First-principles data

| compound | case | theory | E_kin,⊥(AlF) at t = 206.67 fs [eV] | E_kin,⊥(AlF) at t = 321.09 fs [eV] | E_kin,⊥(AlF) at t = 422.43 fs [eV] | E_kin,⊥(AlF) at t = 474.73 fs [eV] | E_kin,⊥(AlF) at t = 517.23 fs [eV] | E_kin,⊥(AlF) at t = 559.73 fs [eV] |
|---|---|---|---|---|---|---|---|---|
| initially bare Al(110), then modified (added F: 8.9 per nm²) | recoil ejection of AlF from the surface, kick along the outward normal to the group AlF as a whole with ligands that it shared with its neighbours, which has 7 Al-Al and 1 F-Al bonds to the surface and whose Al lies 4.31 Å below the highest atom, 0.90 nm² cell at 0 K, one trajectory after a recoil of 6.032 eV | r2SCAN molecular dynamics | 0.09 | 0.02 | 0.16 | 0.30 | 0.34 | 0.45 |